First-principles data

interstitial H near the interface of amorphous SiO2 on amorphous InGaZnO4, 0.6 Å into the amorphous SiO2 from interface 2, bonded to 1 O at charge +1, bonded to 1 Si at charge -1 by TASK (remark: one site in one model; its depth differs with its charge; the same calculation in HSE06 missed its lab check) => transition level above valence band of amorphous InGaZnO4 (+1/-1) 2.46 eV
S-decorated O vacancy near the interface of amorphous Al$_2$O$_3$ on amorphous InGaZnO$_4$, 0.2 Å into the amorphous InGaZnO4 from interface 1 by TASK (remark: one site in one model; a metastable level in HSE06; the glass itself may hold the carrier; includes a wider rearrangement of the stack; the same calculation in HSE06 missed its lab check) => transition level above valence band of amorphous InGaZnO4 (+4/+3) 2.07 eV
near-interface oxygen vacancy in a-HfO$_2$/a-InGaZnO$_4$, 0.7 Å into the amorphous InGaZnO4 from interface 1, at a site bonded to 1 Hf + 1 In + 1 Zn by HISS (remark: one site in one model; a metastable level in HSE06; the glass itself may hold the carrier; a nearby site is lower; a lower state of another sort isn't counted; a lower structure may be missing; the same calculation in HSE06 missed its lab check) => transition level above valence band of amorphous InGaZnO4 (+2/+1) 3.44 eV